DFT results

Within ωB97X-D3(BJ), gaseous Fe(C4H6)(CO)3⁺ (doublet, cation of: (butadiene)tricarbonyliron) is found to have a Hirshfeld charge on Fe of 0.10 e, a Hirshfeld charge on the butadiene ligand of 0.44 e, a minimum Hirshfeld fragment charge of one carbonyl ligand of 0.13 e, a highest net charge on an individual carbonyl ligand from Hirshfeld population analysis of 0.16 e, a Hirshfeld atomic spin population of iron of 0.83 and a Hirshfeld spin population on the butadiene ligand of 0.10.
Within ωB97X-D3(BJ), gaseous Fe(CO)(NO)2⁻ (doublet, anion of: carbonyldinitrosyliron) is found to have a Hirshfeld charge on Fe of -0.03 e, a sum of Hirshfeld atomic charges over the CO ligand of -0.25 e, a Hirshfeld charge on each nitrosyl ligand of -0.36 e, a Hirshfeld atomic spin population of iron of -2.01, a sum of Hirshfeld spin populations on C and O of the carbonyl ligand of 0.34 and a Hirshfeld spin population on each nitrosyl ligand of 1.33.
gaseous FeOCl2 (name: dichlorooxoiron) was studied in ωB97X-D3(BJ), where its Hirshfeld charge on Fe equals 0.54 e, its Hirshfeld charge on O equals -0.21 e, its Hirshfeld charge on each Cl atom equals -0.16 e, its Hirshfeld atomic spin population of iron equals 3.19, its Hirshfeld atomic spin population of oxygen equals 0.50 and its Hirshfeld spin population per Cl atom equals 0.15.
gaseous FeF(CO)2⁻ (triplet, anion of: dicarbonylfluoroiron) was studied in ωB97X-D3(BJ), where its Hirshfeld charge on Fe equals 0.04 e, its Hirshfeld charge on F equals -0.43 e, its Hirshfeld charge per carbonyl ligand equals -0.30 e, its Hirshfeld atomic spin population of iron equals 2.50, its Hirshfeld atomic spin population of fluorine equals 0.08 and its Hirshfeld spin population per carbonyl ligand equals -0.29.
Within ωB97X-D3(BJ), gaseous Fe(CO)4⁻ (doublet, anion of: tetracarbonyliron) is found to have a Hirshfeld charge on Fe of -0.16 e, a minimum Hirshfeld fragment charge of one carbonyl ligand of -0.22 e, a highest net charge on an individual carbonyl ligand from Hirshfeld population analysis of -0.18 e, a Hirshfeld atomic spin population of iron of 0.82, a lowest Hirshfeld spin population among the carbonyl ligands of -0.01 and a highest spin population of a single coordinated CO from Hirshfeld analysis of 0.06.
gaseous Fe(PF3)3 (name: tris(trifluorophosphine)iron) was studied in ωB97X-D3(BJ), where its Hirshfeld charge on Fe equals -0.01 e, its Hirshfeld charge on each trifluorophosphine ligand equals 0.00 e, its Hirshfeld atomic spin population of iron equals 1.96 and its Hirshfeld spin population on each trifluorophosphine ligand equals 0.01.
gaseous FeH2(CO)4⁻ (doublet, rearranged, anion of: tetracarbonyldihydridoiron) was studied in ωB97X-D3(BJ), where its Hirshfeld charge on Fe equals -0.12 e, its minimum Hirshfeld charge on a single H atom equals -0.09 e, its highest Hirshfeld charge on any H atom equals 0.00 e, its Hirshfeld atomic spin population of iron equals 0.88, its minimum stockholder (Hirshfeld) spin population at an individual H atom equals 0.00 and its maximum Hirshfeld spin population on a single H atom equals 0.02.
Within ωB97X-D3(BJ), gaseous FeCl(CO)2⁺ (quintet, cation of: dicarbonylchloroiron) is found to have a Hirshfeld charge on Fe of 0.54 e, a Hirshfeld charge on Cl of -0.11 e, a Hirshfeld charge per carbonyl ligand of 0.28 e, a Hirshfeld atomic spin population of iron of 3.58, a Hirshfeld atomic spin population of chlorine of 0.30 and a Hirshfeld spin population per carbonyl ligand of 0.06.
Within ωB97X-D3(BJ), gaseous FeI(CO)3⁺ (quintet, cation of: tricarbonyliodoiron) (remark: a ground state's spin is unsure) is found to have a Hirshfeld charge on Fe of 0.32 e, a Hirshfeld charge on I of -0.01 e, a minimum Hirshfeld fragment charge of one carbonyl ligand of 0.21 e, a highest net charge on an individual carbonyl ligand from Hirshfeld population analysis of 0.24 e, a Hirshfeld atomic spin population of iron of 3.46 and a Hirshfeld atomic spin population of iodine of 0.37.
gaseous Fe(NO)⁻ (triplet, anion of: nitrosyliron) was studied in ωB97X-D3(BJ), where its Hirshfeld charge on Fe equals -0.56 e, its Hirshfeld charge on the nitrosyl ligand equals -0.44 e, its Hirshfeld atomic spin population of iron equals 3.54 and its Hirshfeld spin population on the nitrosyl ligand equals -1.54.
gaseous Fe(acac)2⁺ (sextet, cation of: bis(acetylacetonato)iron) was studied in ωB97X-D3(BJ), where its Hirshfeld charge on Fe equals 0.72 e, its Hirshfeld charge on each acetylacetonato ligand equals 0.14 e, its Hirshfeld atomic spin population of iron equals 4.16 and its Hirshfeld spin population on each acetylacetonato ligand equals 0.42.
Within ωB97X-D3(BJ), gaseous FeH2 (name: iron dihydride) is found to have a Hirshfeld charge on Fe of 0.40 e, a Hirshfeld charge on each H atom of -0.20 e, a Hirshfeld atomic spin population of iron of 3.97 and a Hirshfeld spin population per H atom of 0.01.
Within ωB97X-D3(BJ), gaseous Fe(OH)(Me-amd) (name: (N,N'-dimethylacetamidinato)(hydroxo)iron) is found to have a Hirshfeld charge on Fe of 0.44 e, a q<sub>Hirshfeld</sub>(OH) of -0.30 e, a Hirshfeld charge on the N,N'-dimethylacetamidinato ligand of -0.14 e, a Hirshfeld atomic spin population of iron of 3.64, a Hirshfeld spin density on the hydroxide ligand of 0.16 and a Hirshfeld spin population on the N,N'-dimethylacetamidinato ligand of 0.20.
gaseous Fe(PF3)2 (name: bis(trifluorophosphine)iron) was studied in ωB97X-D3(BJ), where its Hirshfeld charge on Fe equals 0.11 e, its Hirshfeld charge on each trifluorophosphine ligand equals -0.06 e, its Hirshfeld atomic spin population of iron equals 2.11 and its Hirshfeld spin population on each trifluorophosphine ligand equals -0.06.
gaseous FeCpCl(CO)⁻ (quartet, anion of: carbonylchloro(cyclopentadienyl)iron) was studied in ωB97X-D3(BJ) (remark: a ground state's spin is unsure), where its Hirshfeld charge on Fe equals 0.16 e, its Hirshfeld charge of the cyclopentadienyl ligand equals -0.46 e, its Hirshfeld charge on Cl equals -0.50 e, its sum of Hirshfeld atomic charges over the CO ligand equals -0.21 e, its Hirshfeld atomic spin population of iron equals 2.98 and its total Hirshfeld spin population of the C5H5 fragment equals 0.16.
Within ωB97X-D3(BJ), gaseous FeI(CO)⁻ (triplet, anion of: carbonyliodoiron) is found to have a Hirshfeld charge on Fe of -0.13 e, a Hirshfeld charge on I of -0.46 e, a sum of Hirshfeld atomic charges over the CO ligand of -0.41 e, a Hirshfeld atomic spin population of iron of 2.48, a Hirshfeld atomic spin population of iodine of 0.02 and a sum of Hirshfeld spin populations on C and O of the carbonyl ligand of -0.50.
gaseous FeOF⁻ (quintet, anion of: fluorooxoiron) was studied in ωB97X-D3(BJ), where its Hirshfeld charge on Fe equals 0.13 e, its Hirshfeld charge on O equals -0.68 e, its Hirshfeld charge on F equals -0.45 e, its Hirshfeld atomic spin population of iron equals 3.61, its Hirshfeld atomic spin population of oxygen equals 0.31 and its Hirshfeld atomic spin population of fluorine equals 0.08.
Within ωB97X-D3(BJ), gaseous Fe(CO)2(NO) (name: dicarbonyl(nitrosyl)iron) is found to have a Hirshfeld charge on Fe of 0.17 e, a Hirshfeld charge per carbonyl ligand of 0.01 e, a Hirshfeld charge on the nitrosyl ligand of -0.20 e, a Hirshfeld atomic spin population of iron of 2.30, a Hirshfeld spin population per carbonyl ligand of -0.04 and a Hirshfeld spin population on the nitrosyl ligand of -1.22.
Within ωB97X-D3(BJ), gaseous Fe(CO)2(NO)2⁺ (doublet, cation of: dicarbonyldinitrosyliron) is found to have a Hirshfeld charge on Fe of 0.29 e, a Hirshfeld charge per carbonyl ligand of 0.24 e, a Hirshfeld charge on each nitrosyl ligand of 0.12 e, a Hirshfeld atomic spin population of iron of 2.76, a Hirshfeld spin population per carbonyl ligand of 0.04 and a Hirshfeld spin population on each nitrosyl ligand of -0.92.
gaseous Fe(allyl)⁺ (triplet, cation of: (allyl)iron) was studied in ωB97X-D3(BJ) (remark: a ground state's spin is unsure), where its Hirshfeld charge on Fe equals 0.66 e, its stockholder (Hirshfeld) charge of the coordinated allyl equals 0.34 e, its Hirshfeld atomic spin population of iron equals 2.44 and its Hirshfeld spin population on the allyl ligand equals -0.44.
gaseous FeH2(CO)2⁻ (doublet, anion of: dicarbonyldihydridoiron) was studied in ωB97X-D3(BJ), where its Hirshfeld charge on Fe equals -0.14 e, its Hirshfeld charge on each H atom equals -0.17 e, its Hirshfeld charge per carbonyl ligand equals -0.26 e, its Hirshfeld atomic spin population of iron equals 1.42, its Hirshfeld spin population per H atom equals -0.02 and its Hirshfeld spin population per carbonyl ligand equals -0.19.
gaseous FeO (name: iron monoxide) was studied in ωB97X-D3(BJ), where its Hirshfeld charge on Fe equals 0.45 e, its Hirshfeld charge on O equals -0.45 e, its Hirshfeld atomic spin population of iron equals 3.58 and its Hirshfeld atomic spin population of oxygen equals 0.42.
Within ωB97X-D3(BJ), gaseous Fe(NO)2 (name: dinitrosyliron) is found to have a Hirshfeld charge on Fe of 0.43 e and a Hirshfeld charge on each nitrosyl ligand of -0.22 e.
Within ωB97X-D3(BJ), gaseous FeBr2(CO)⁻ (quartet, anion of: dibromo(carbonyl)iron) is found to have a Hirshfeld charge on Fe of 0.11 e, a Hirshfeld charge on each Br atom of -0.45 e, a sum of Hirshfeld atomic charges over the CO ligand of -0.21 e, a Hirshfeld atomic spin population of iron of 3.08, a Hirshfeld spin population per Br atom of 0.08 and a sum of Hirshfeld spin populations on C and O of the carbonyl ligand of -0.24.